(0001) LaF3 surface, ligand transfer F* + BCl3 → Cl* + BFCl2, which hands Cl to a top La atom (originally bonded to 9 F; already with 1 Cl in place of as many F), periodic surface cell, 1.33 nm² in area by r2SCAN+rVV10 (remark: other bonds change too) → d_Cl-La (new bond, product) 3.10 Å